compound, space group, case, functional, remark, result
gas-phase reaction As(SMe)3 → As(SMe)2 + SMe, -, -, r2SCAN-D4//PBE0-D3(BJ), not checked against measurements, enthalpy of bond dissociation at 298 K 227.9 kJ mol⁻¹
CH3CH(CH3)CH(CH3)CH3 on the Al-terminated (100) surface of RuAl, -, -, rev-vdW-DF2, -, d_max(C-C) within the adsorbate 1.54 Å
gas-phase ion-pair formation e⁻ + MoMeF5 → MoMeF4⁺ + F⁻ + e⁻, -, -, PBE0-D3(BJ)//ωB97X-D3(BJ), not checked against measurements; a ground state's spin is unsure, reaction threshold energy from thermochemistry at 0 K 9.18 eV
O-terminated TiN(111) with 1 ML O on the sites of the next N layer and H on 1/3 of the O atoms, -, "reaction O-H* + HfI4 → O-HfI3* + HI, 0.93 nm² cell, gas at 10 Pa", transition-state theory on r2SCAN+rVV10, this method missed its lab check on sticking probabilities, "log10(r_net / s⁻¹) per site at 150 °C, competing reactions neglected 4.0; log10(r_net / s⁻¹) per site at 250 °C, competing reactions neglected 3.9; log10(r_net / s⁻¹) per site at 350 °C, competing reactions neglected 3.7; log10(r_net / s⁻¹) per site at 450 °C, competing reactions neglected 3.2"
Σ39 (111) twist grain boundary in fcc Al, -, -, PBEsol + Landauer transport, the same calculation in r2SCAN missed its lab check, RA 0.246 fΩ m²; 1 − T̄ (T̄ = mean electron transmission probability) 26.6 %; G/A (Landauer) 1.081 ×10¹⁵ S/m²
zeta-Nb2O5, -, interstitial B atom (B_i), HSE06, a lower state may be missing; this method missed its lab check on levels, "spectral width of the emission at room temperature (h⁺ capture, initial q = +2) 0.67 eV"
isolated neutral As–I atom pair, -, "lowest electronic state found, spin-unrestricted", scalar-relativistic Hartree-Fock, unlike r2SCAN's, net number of unpaired electrons at 0.35 Å 2; net number of unpaired electrons at 0.4 Å 2; net number of unpaired electrons at 0.45 Å 4
neutral Tc atom interacting with a second neutral Tc atom in vacuum, -, lowest electronic state found, scalar-relativistic r2SCAN, -, energy of the next electron configuration found above the lowest at 0.9 Å separation 0.53 eV; energy of the next electron configuration found above the lowest at 1 Å separation 0.23 eV; energy of the next electron configuration found above the lowest at 1.1 Å separation 0.06 eV; energy of the next electron configuration found above the lowest at 1.2 Å separation 0.01 eV; energy of the next electron configuration found above the lowest at 1.3 Å separation 0.08 eV; energy of the next electron configuration found above the lowest at 1.4 Å separation 0.36 eV
Al(SiH3)Cl⁻ + Cl dissociation channel of isolated Al(SiH3)Cl2⁻, -, -, ωB97M-V//ωB97X-D3(BJ), not checked against measurements, dissociation energy at 0 K 4.20 eV
TaCl5···H2O2 precursor complex on the gas-phase protolysis pathway to Ta(OOH)Cl4 + HCl, -, singlet, ωB97M-V//ωB97X-D3(BJ), not checked against measurements, "enthalpy minus the summed enthalpies of the isolated reactants, all at 298 K -69.1 kJ mol⁻¹"
gas-phase reaction GaMe2(NHiPr) → GaHMe2 + HN=CMe2, -, -, transition-state theory on ωB97M(2)//PBE0-D3(BJ), not checked against measurements, log10 of the high-pressure-limit rate constant in s⁻¹ at 200 °C -3.0; log10 of the high-pressure-limit rate constant in s⁻¹ at 300 °C -0.2; log10 of the high-pressure-limit rate constant in s⁻¹ at 400 °C 1.9
C14 Laves phase Mg2Cu3Si, -, -, r2SCAN, not checked against measurements, "total Fermi surface area, summed over both spins 20.9 Å⁻²; vF (Fermi-surface average) 8.82 ×10⁵ m/s; density of states at the Fermi level 0.211 states/(eV atom)"
gas-phase reaction ZrCl3(OEt) → ZrCl3(OH) + C2H4, -, -, ωB97M-V//PBE0-D3(BJ), not checked against measurements, enthalpy of reaction at 298 K 71.3 kJ mol⁻¹; Gibbs free energy change of the reaction at 298 K and 1 bar 25 kJ mol⁻¹; Gibbs free energy change of the reaction at 500 K and 1 bar -9 kJ mol⁻¹; Gibbs free energy change of the reaction at 700 K and 1 bar -45 kJ mol⁻¹
Al at the Σ13 (510)[001] symmetric tilt grain boundary in bcc Mo, -, one solute atom per 0.76 nm², r2SCAN, not checked against measurements, "solute segregation energy at the fracture surface, lowest-energy site of both surfaces, relative to a substitutional site in bulk Mo (negative means attraction to the surface) -1.30 eV"
midpoint configuration between AbC AcB and AbC BaC in antiparallel-stacked bilayer SnSe2, -, "under a vertical pressure of 8 GPa, sites lettered from the bottom, anions in capitals", HSE06-D3(BJ) on r2SCAN+rVV10 geometries, "not checked against measurements; sensitive to the layer spacing, which this method didn't relax", ΔE (ΔH) relative to AbC AcB stacking 115.52 meV per unit cell
"dissociative (e,2e) reaction of gas-phase TeO2Cl leading to neutral TeOCl and the O⁺ ion", -, -, CCSD(T)//ωB97X-D3(BJ), not checked against measurements, reaction threshold energy from thermochemistry at 0 K 15.85 eV
a shorted capacitor of tetragonal (P4mm) BaTiO3 (001) between Pt(001) electrodes, -, "9 cation planes thick, ending in TiO2, fcc Pt strained to fit the film, abrupt single-domain model, polarity named as it started", LDA on r2SCAN+rVV10 geometries, "not checked against measurements; the film is so thin that its interfaces distort its middle; the film lost most of its polarization as it relaxed; carriers spilled into the film in r2SCAN+rVV10, so barriers and fields reflect a pinned band edge, not the interface", out-of-plane E-field in the film (negative if depolarizing) -0.3 MV/cm
the gas-phase reaction GaH2(NMe2) → GaH3 + MeN=CH2, -, -, CCSD(T)//PBE0-D3(BJ), not checked against measurements, single-step enthalpy barrier at 298 K 163.2 kJ mol⁻¹
vapor-phase ligand metathesis of Pt(CH2CHCH2)2 with Zn(C2H5)2 giving Pt(CH2CHCH2)(C2H5) and Zn(CH2CHCH2)(C2H5), -, -, PBE0-D3(BJ)//ωB97X-D3(BJ), not checked against measurements, ΔH_rxn at 298 K 94.3 kJ mol⁻¹
Si, -, "interstitial H atom adjacent to an interstitial O atom (H_i–O_i), charge +1, Cs symmetry, local vibrational mode: the 3rd highest of 4, shared by the defect's O and H", PBEsol at r2SCAN's lattice, -, harmonic frequency calculated in the 64-atom host supercell with one k-point 974 1/cm
gas-phase reaction Al(C2H5)2Br → Al(C2H5) + CH3CH2Br, -, -, ωB97M(2)//PBE0-D3(BJ), not checked against measurements, enthalpy of reaction at 298 K 314.5 kJ mol⁻¹
HF on the Al-terminated (110) surface of Al3Ti, -, -, RPBE//rev-vdW-DF2, the same calculation in rev-vdW-DF2 missed its lab check, binding energy to the surface (negative if bound) -0.14 eV
isolated neutral Zn–Mo atom pair, -, "lowest electronic state found, spin-unrestricted", scalar-relativistic MP2, unlike r2SCAN's, net number of unpaired electrons at 0.3 Å 0.00; net number of unpaired electrons at 1.5 Å 2; net number of unpaired electrons at 1.6 Å 2
Zn_3 cluster on the clean m-HfO2(-111) surface, -, "lowest form found, unreacted with the surface", r2SCAN+rVV10, this method missed its lab check, energy released per atom when isolated adatoms aggregate into the cluster (positive if exothermic) 0.24 eV; energy to remove one atom from the cluster as an isolated adatom 0.60 eV; formation energy per atom relative to the bulk metal 0.91 eV; mean adsorption energy per atom relative to free atoms (positive = exothermic) 0.78 eV
solid Al2(NEt2)2(tBu)Cl3, -, "molecular crystal, space group P21/c, 4 formula units per primitive cell, hypothetical packing copied from the Ga analogue", PBE0-D4//rev-vdW-DF2, the same calculation in rev-vdW-DF2 missed its lab check on differences between like compounds, E_sub (no ZPE or thermal corrections) 107.0 kJ mol⁻¹; sublimation enthalpy at 298 K from the static energy with a −2RT correction 102.0 kJ mol⁻¹; D4 dispersion contribution to the static sublimation energy 113.8 kJ mol⁻¹
amorphous SiO2 with 4.1 OH per nm², -, "reaction Mo(cht)(CO)3 → Mo(cht)(CO)2* + CO (Mo(cht)(CO)3 = tricarbonyl(cycloheptatriene)molybdenum) at a full inhibitor layer of butylphosphonic acid (bound by BuPO3H2 + OH* → PC4H10O3* + H2O; 3.4 per nm²), less one molecule per cell,, 1.45 nm² cell, gas at 10 Pa", transition-state theory on r2SCAN+rVV10, "not checked against measurements; a spectator ligand has slipped on or left its metal; from a constrained structure, not a true saddle; one patch of a glass that a learned potential made; the slab has a lower form; with estimated vibrations", "log10 A (s⁻¹), reaction from the adsorbed state, 250 °C 12.8; log10 of the rate constant from the adsorbed state in s⁻¹ at 250 °C -7.8"
C-type Y2O3, -, "F atom occupying an O lattice site (FO), charge 0, spin 1/2, about C1 symmetry, nucleus: F with 4 Y at 2.33 to 2.60 Å, part of the defect, 2.6 Å from the atom with the most spin", DD-PBE0 on HSE06 geometries, this charge is never the stable one, isotropic ¹⁹F hyperfine coupling constant 73.6 MHz; axial component b of the fluorine-19 hyperfine interaction (A∥ = a_iso + 2b) 5.17 MHz; Voronoi spin population of the atom 0.008 electrons
gas-phase dissociative ionization e⁻ + SnMe(NMe2)3 → Sn(NMe2)3 + CH3⁺ + 2 e⁻, -, -, PBE0-D3(BJ)//ωB97X-D3(BJ), not checked against measurements, reaction threshold energy from thermochemistry at 0 K 12.51 eV
TaSi2, "P6222, hexagonal", "Ni atom occupying a Si lattice site (NiSi), rich limits set by the pure elements or spontaneous vacancies, ignoring other compounds", PBEsol on r2SCAN geometries, not checked against measurements, "solution energy of Ni under Ta-rich conditions, relative to bulk Ni -0.31 eV; solution energy of Ni under Si-rich conditions, relative to bulk Ni 0.57 eV"
the aqueous cleavage of the Si-O bond of Si(C2H5)(OH)2-OSiH3 (a cluster model of a low-k film or a silane's monolayer) by HF with H3O⁺, -, "3 further explicit waters, etchant at 1 mol/L, its parts already together, associative path", ωB97M-V/SMD//B3LYP-D4, this method missed its lab check, "relative electronic energy of the pre-reactive complex (separated reactants set to zero) -46.6 kJ mol⁻¹; ΔEel(separated reactants → TS1, Si–F formation + 3 H transfers) -2.0 kJ mol⁻¹; electronic energy of the first intermediate (adduct) relative to the separated reactants -53.1 kJ mol⁻¹; electronic energy of the second transition state (hydrogen transfer) with respect to the isolated reactants -12.7 kJ mol⁻¹; electronic energy of the second intermediate (adduct) relative to the isolated reactants -25.0 kJ mol⁻¹; electronic energy at the third saddle point (breaking Si···O bond, transfer of H) with the separated reactants taken as zero -18.9 kJ mol⁻¹"
3-layer stack of BN in Ab Ca Ab stacking, -, "sites lettered from the bottom, anions in capitals, in an applied vertical field D/ε0, positive upward, atoms held fixed", HSE06 on r2SCAN+rVV10 geometries, not checked against measurements, "αzz/ε_0 (out-of-plane electronic polarizability per area, from the slope of potential step vs. field) 6.05 Å"
"charge-compensated Sc-doped Hf0.5Zr0.5O2, space group Pbcn (No. 60), 6.25% cation-site doping, 1.56% of O sites vacant", -, "clamped to the polar phase's (001) plane at -3% biaxial strain, in its own lowest orientation, one quasi-random Hf15Zr15Sc2O63 cell", HSE06 on r2SCAN+rVV10 geometries, not checked against measurements, energy above the polar Pca2_1 film -22.7 meV per formula unit